Compound & Symmetry & Case & Functional & Remark & WF [eV] \\
\hline
AuNi$_{3}$Sn$_{3}$ & Cm, monoclinic & (010) face, 4.0 Å thin film & DFT-PBEsol & - & 4.59 \\
MnSnSb$_{2}$O$_{8}$ & Cmmm, orthorhombic & (010) face, 10.2 Å thin film & DFT-r2SCAN & not the ground state & 5.58 \\
CsMo3S3 & P63/m & (0001) surface, 6.6 Å film & DFT (LDA) & - & 3.80 \\
BaPdGe & P2$_{1}$3, cubic & (001) face, 13.5 Å thin film & r2SCAN+D3(BJ) & - & 2.98 \\
TiCoSn & Pnma, orthorhombic & (010) face, 8.1 Å thin film & DFT-PBEsol & - & 4.14 \\
Ca2AgCu2 & C2/c & (010) surface, 11.1 Å film & DFT-PBEsol & - & 3.16 \\
Ba$_{5}$Mg$_{4}$In$_{4}$ & C2/m, monoclinic & (101) face, 4.7 Å thin film & AM05 & - & 1.10 \\
CaCuO$_{2}$ & Cmmm, orthorhombic & (110) face, 8.1 Å thin film & DFT-HSE06 & doubtful & 6.37 \\
La$_{2}$AlSi & Pmc2$_{1}$, orthorhombic & (010) face, 12.1 Å thin film & DFT-HSE06 & - & 3.34 \\
Ni$_{2}$CuAl$_{4}$ & R$\bar{3}$m, rhombohedral & (11$\bar{2}$0) face, 10.1 Å thin film & HISS & - & 4.75 \\
Ni7In3 & C2/m & (010) surface, 7.6 Å film & DFT-HSE06 & - & 4.33 \\
Nb$_{2}$Co$_{2}$GaSb & I$\bar{4}$2d, tetragonal & (110) face, 8.2 Å thin film & DFT (LDA) & - & 4.45 \\
Zr$_{3}$GeO & Cmcm, orthorhombic & (110) face, 6.7 Å thin film & vdW-DF2 & - & 3.85 \\
AgSnBi & R$\bar{3}$m, rhombohedral & (10$\bar{1}$1) face, 11.5 Å thin film & DFT-PBEsol & - & 4.29 \\
CaCuBi & Pnma, orthorhombic & (010) face, 4.6 Å thin film & PBEsol+D3(BJ) & - & 2.75 \\
Au$_{3}$Sn$_{2}$Bi$_{2}$ & C2/m, monoclinic & (110) face, 4.0 Å thin film & DFT-r2SCAN & - & 4.24 \\
YGeS & I4/mmm, tetragonal & (100) face, 7.5 Å thin film & DFT (LDA) & - & 4.90 \\
Sc$_{4}$Rh$_{2}$Ga & R$\bar{3}$m, rhombohedral & (0001) face, 21.8 Å thin film & DFT-PBEsol & - & 2.82 \\
MnAuZn$_{2}$ & I$\bar{4}$m2, tetragonal & (100) face, 4.0 Å thin film & DFT-PBEsol & - & 4.30 \\
LaRhGe & P6$_{3}$/mmc, hexagonal & (11$\bar{2}$0) face, 6.4 Å thin film & optB88-vdW & - & 3.62 \\
MgSc$_{3}$Ir$_{2}$ & P4/mmm, tetragonal & (110) face, 6.6 Å thin film & DFT-HSE06 & - & 3.69 \\
LiLaAg$_{2}$P$_{2}$ & - & film with its surfaces parallel to the (10$\bar{1}$0) planes, about 15 Å thick, orientation given in the ordered crystal's axes, with indium in place of the outermost silver & DFT-PBEsol & - & 4.56 \\
(100) tetragonal BaPdSiGe₂ surface & I4mm, No. 107 & 6.8 Å film & DFT-HSE06 & - & 3.63 \\
IrPdGe & P4/nmm, tetragonal & (100) face, 3.8 Å thin film & DFT-r2SCAN & - & 5.02 \\